r²SCAN + transition-state theory with a kT/h prefactor predicts that a threefold-coordinated Si atom (two Si neighbors, one O neighbor, one dangling bond) near the substrate interface in Si(001)/SiO₂/HfO₂ model 2 (0.5 Å into the Si from interface 1, the upper (001) face of Si against SiO2, total charge 0, reaction: Si• + NH3 → Si-NH2 + H) (remark: one path at one site in one model; the bonds that change differ from those named; the released atom ends up bonded, not free; not checked against measurements) has a zero-point-corrected log10 of the reverse reaction rate in s⁻¹ at 125 °C of -4.0 and a zero-point-corrected log10 of the reverse reaction rate in s⁻¹ at 400 °C of 3.1.
HSE06 ΔSCF on r²SCAN+rVV10 geometries predicts that a Si atom (in Cl2HSi; bonded to H and 2 Cl, and to O of the surface) of reacted SiHCl3 (split into Cl2HSi (on La and O) and Cl (on La)) on bare hexagonal La₂O₃(0001) surface (at a coverage of 0.83/nm²) (remark: not checked against measurements; other products may be lower; a little less sure, as it converged slowly) has an EB(Si 2p3/2) − EB(Si 2p3/2 of gaseous SiHCl₃, site bonded to H and 3 Cl) of -2.20 eV.
r2SCAN meta-GGA predicts that niobium-doped P6₃mc ZnO with 1.39% substitution on the zinc sublattice (5.9×10²⁰ dopant atoms/cm³) (periodic array of neutral dopants, at the undoped r2SCAN lattice, site symmetry m) (remark: the same calculation in HSE06 missed its lab check; another form is close in energy, and other methods may prefer it) has a relative change in optical effective mass due to spin-orbit coupling for the undoped host with rigid bands at the same electron density of 0.0 %.
PBEsol ΔSCF on r²SCAN+rVV10 geometries gives a Hf atom (bonded to 4 N, and to O of the surface) of intact adsorbed Hf(NMe2)4 on AlN(0001) with 75% OH and 25% H₂O on the top-layer Al sites (at a coverage of 1.00/nm²) (remark: its lab check passed, but had no case like this; the slab has an unscreened polarization field; the surface is metastable, as it has a lower form; the slab's own field lowers the top's lines by roughly 0.55 eV against the substrate's; its calibration, in a metal, may not carry over; at best metastable, as a reacted form is lower; less sure for a transition metal in a compound) an EB(Hf 4f7/2) (adsorbate-free surface E_vac = 0, calibrated to one experimental line) of 19.95 eV.
HSE06 on r²SCAN geometries predicts that an O atom (bonded to 2 In and 1 Zn; 3.40 Å from the defect) at an O vacancy (charge +2; the missing O was bonded to 2 In and 1 Ga; nearest metals Ga at 2.4 Å, In at 2.4 Å, In at 2.4 Å, Zn at 3.0 Å and In at 3.6 Å) in amorphous InGaZnO_x (In/Ga/Zn molar ratio 1/2/1) (remark: such values missed their lab check; a learned potential made the glass) has a ¹⁷O quadrupolar coupling constant C_Q of -5.10 MHz.
r²SCAN with semicore states gives a Ga atom (bonded to 4 O at 1.82 to 1.87 Å) (the lower in coupling of 2 such) in amorphous InGaZnO_x (In/Ga/Zn molar ratio 2/3/1) (pristine structure from quench run 5) (remark: such values missed their lab check; a learned potential made the glass) a ⁷¹Ga quadrupolar coupling constant C_Q of -12.2 MHz.
r²SCAN+rVV10 predicts that an isolated Pb adatom on Al(111) has a nearest-neighbor Al distance at the saddle point of the minimum-barrier hop of 2.78 Å, a vertical distance above the clean surface's outermost atom at the saddle of the minimum-barrier hop of 2.23 Å and an unsigned Hirshfeld spin moment of the adatom in the transition state for the easiest hop of 0.00 μ_B.
HSE06 ΔSCF on r²SCAN+rVV10 geometries gives a C atom (in C5H14NOSn; bonded to 3 H and C; one of 2 alike) of the adsorbed product of the step O-Sn(iPr)(NMe2)2* + H2O → O-Sn(iPr)(NMe2)(OH)* + HNMe2 (earlier: Sn(iPr)(NMe2)3 binds at O-H and loses NMe2 as HNMe2) on hydroxylated (0001) surface of wurtzite ZnO with 5.6 bridging OH groups per nm² (at a coverage of 0.92/nm²) (remark: not checked against measurements; the slab has an unscreened polarization field; the product may have lower forms) a core-level C 1s binding-energy shift (relative to C bonded to 3 H and C in gaseous Sn(iPr)(NMe2)3) of -2.24 eV.
HSE06 on r²SCAN+rVV10 geometries gives AlN in the flat-layer P6_3/mmc-type hexagonal structure (planarity imposed), with Ga on 16.7% and La on 16.7% of cation sites (fully relaxed Al₃₂Ga₈La₈N₄₈ supercell, one special quasi-random structure) (remark: not checked against measurements) a relative energy with respect to the wurtzite phase of 338.6 meV per formula unit.
HSE06 ΔSCF on r²SCAN+rVV10 geometries gives a C atom (bonded to H, 2 C and Zr; one of 5 alike) of intact adsorbed ZrCp(NMe2)3 on a-Al₂O₃ (7.2 OH/nm²) (at a coverage of 0.45/nm²) (remark: not checked against measurements; one small patch, and a learned potential made the glass; the surface is metastable, as it has a lower form; at best metastable, as a reacted form is lower; a bond of the surface opens) a C 1s XPS binding-energy shift vs. the C with H, 2 C and Zr neighbors in gas-phase CpZr(NMe2)3 of 0.43 eV.
LAK on r²SCAN geometries gives an O atom (bonded to 2 Ga and 1 Zn; 2.89 Å from the defect) at interstitial H (charge -1; as a hydroxyl; nearest metals Ga at 2.5 Å, In at 2.7 Å, In at 2.9 Å, In at 2.9 Å and In at 3.0 Å) in amorphous InGaZnO_x (In/Ga/Zn molar ratio 3/2/1) (remark: such values missed their lab check; a learned potential made the glass; it may ionize in a larger cell; metals trap two of the electrons, and in HSE06 such forms are almost never as stable as charge +1; includes a lasting rearrangement of the glass) a ¹⁷O quadrupolar coupling constant C_Q of 5.29 MHz.
RPBE ΔSCF on r²SCAN+rVV10 geometries predicts that an O atom (bonded to C, and to Pd of the surface; accepting an H bond from O) of intact adsorbed acetylacetone (enol) on bare Pd(111) surface (at a coverage of 0.95/nm²) (remark: its lab check passed, but had no case like this) has an O 1s core-level binding energy (CLBE, Fermi-level reference, aligned to one measured peak) of 530.28 eV.